Calculated properties

- Y2PdCu (P4/mmm): r²SCAN plasma frequency 5.50 eV, square root of the mean-square Fermi velocity 5.93 ×10⁵ m/s, ρλ 10.0 ×10⁻¹⁶ Ω m², ωp,min 5.32 eV, plasma frequency along the direction where it is highest 5.58 eV, ρλ product along the best axis 9.53 ×10⁻¹⁶ Ω m²
- Ag8Zn4Ga (#12): r²SCAN plasma frequency 7.43 eV, square root of the mean-square Fermi velocity 11.6 ×10⁵ m/s, ρλ 10.7 ×10⁻¹⁶ Ω m², ωp,min 7.10 eV, plasma frequency along the direction where it is highest 7.63 eV, ρλ product along the best axis 10.4 ×10⁻¹⁶ Ω m²
- HfPd3Au2 (Cmmm): r²SCAN plasma frequency 4.42 eV, square root of the mean-square Fermi velocity 6.47 ×10⁵ m/s, ρλ 17.5 ×10⁻¹⁶ Ω m², ωp,min 3.20 eV, plasma frequency along the direction where it is highest 5.30 eV, ρλ product along the best axis 12.2 ×10⁻¹⁶ Ω m²
- AgAu3Al2 (#12): r²SCAN plasma frequency 5.49 eV, square root of the mean-square Fermi velocity 8.44 ×10⁵ m/s, ρλ 14.6 ×10⁻¹⁶ Ω m², ωp,min 5.21 eV, plasma frequency along the direction where it is highest 5.74 eV, ρλ product along the best axis 13.5 ×10⁻¹⁶ Ω m²
- Ba2Pd5Sn4 (#69): r²SCAN plasma frequency 3.59 eV, square root of the mean-square Fermi velocity 4.53 ×10⁵ m/s, ρλ 18.5 ×10⁻¹⁶ Ω m², ωp,min 3.11 eV, plasma frequency along the direction where it is highest 4.06 eV, ρλ product along the best axis 15.5 ×10⁻¹⁶ Ω m²
- Sc3Au4Al2 (#12): r²SCAN plasma frequency 4.12 eV, square root of the mean-square Fermi velocity 5.18 ×10⁵ m/s, ρλ 15.9 ×10⁻¹⁶ Ω m², ωp,min 3.13 eV, plasma frequency along the direction where it is highest 4.79 eV, ρλ product along the best axis 11.8 ×10⁻¹⁶ Ω m²
- Sr2ZnIn (#123): r²SCAN plasma frequency 3.55 eV, square root of the mean-square Fermi velocity 6.18 ×10⁵ m/s, ρλ 26.3 ×10⁻¹⁶ Ω m², ωp,min 2.76 eV, plasma frequency along the direction where it is highest 4.76 eV, ρλ product along the best axis 16.0 ×10⁻¹⁶ Ω m²
- Sr2CaInO (#123): r²SCAN+rVV10 plasma frequency 2.98 eV, square root of the mean-square Fermi velocity 4.58 ×10⁵ m/s, ρλ 27.5 ×10⁻¹⁶ Ω m², ωp,min 2.46 eV, plasma frequency along the direction where it is highest 3.80 eV, ρλ product along the best axis 15.9 ×10⁻¹⁶ Ω m²
- La2Zn2Ga (#65): r²SCAN plasma frequency 3.98 eV, square root of the mean-square Fermi velocity 3.99 ×10⁵ m/s, ρλ 13.6 ×10⁻¹⁶ Ω m², ωp,min 3.43 eV, plasma frequency along the direction where it is highest 4.76 eV, ρλ product along the best axis 9.29 ×10⁻¹⁶ Ω m²
- Ti2GaN (#194): r²SCAN plasma frequency 3.81 eV, square root of the mean-square Fermi velocity 4.21 ×10⁵ m/s, ρλ 15.3 ×10⁻¹⁶ Ω m², ωp,min 3.77 eV, plasma frequency along the direction where it is highest 3.84 eV, ρλ product along the best axis 13.9 ×10⁻¹⁶ Ω m²
- AgCu5S4 (#59): r²SCAN plasma frequency 2.84 eV, square root of the mean-square Fermi velocity 3.68 ×10⁵ m/s, ρλ 23.0 ×10⁻¹⁶ Ω m², ωp,min 1.31 eV, plasma frequency along the direction where it is highest 4.53 eV, ρλ product along the best axis 9.13 ×10⁻¹⁶ Ω m²
- Mo3Rh4 (Immm): r²SCAN plasma frequency 6.19 eV, square root of the mean-square Fermi velocity 5.25 ×10⁵ m/s, ρλ 7.39 ×10⁻¹⁶ Ω m², ωp,min 4.12 eV, plasma frequency along the direction where it is highest 7.42 eV, ρλ product along the best axis 5.22 ×10⁻¹⁶ Ω m²
- 1T-HfTe2 (#164): r²SCAN+rVV10 plasma frequency 1.16 eV, square root of the mean-square Fermi velocity 3.62 ×10⁵ m/s, ρλ 147 ×10⁻¹⁶ Ω m², ωp,min 0.51 eV, plasma frequency along the direction where it is highest 1.37 eV, ρλ product along the best axis 109 ×10⁻¹⁶ Ω m²
- Chevrel phase EuMo6S8: r²SCAN plasma frequency 1.23 eV, square root of the mean-square Fermi velocity 1.18 ×10⁵ m/s, ρλ 44.1 ×10⁻¹⁶ Ω m², ωp,min 1.11 eV, plasma frequency along the direction where it is highest 1.44 eV, ρλ product along the best axis 32.2 ×10⁻¹⁶ Ω m²
- ZrNiCd (Cmcm): r²SCAN plasma frequency 4.06 eV, square root of the mean-square Fermi velocity 5.36 ×10⁵ m/s, ρλ 16.5 ×10⁻¹⁶ Ω m², ωp,min 1.93 eV, plasma frequency along the direction where it is highest 5.05 eV, ρλ product along the best axis 11.0 ×10⁻¹⁶ Ω m²
- VRuPt2 (P4/mmm): r²SCAN plasma frequency 5.84 eV, square root of the mean-square Fermi velocity 5.20 ×10⁵ m/s, ρλ 7.89 ×10⁻¹⁶ Ω m², ωp,min 5.77 eV, plasma frequency along the direction where it is highest 5.98 eV, ρλ product along the best axis 7.48 ×10⁻¹⁶ Ω m²